Computed values

Formula; Space group; System; Theory; Remark; Formation energy per atom [eV atom⁻¹]
In1 S3 Si1; P3̄1m, no. 162; ultrathin sheet, 1 monolayer; r²SCAN+D3(BJ); -; -0.7
Cd2Pb3Sn3S8; Pmm2; -; LDA; doubtful: it includes the strain energy of another functional's geometry; -0.5
Ir4 Zn5; I4/mmm, no. 139; -; HSE06; doubtful: it includes the strain energy of another functional's geometry; -0.2
La4RuIr; Cmmm; -; r²SCAN+SOC; doubtful: it includes the strain energy of another functional's geometry; -0.5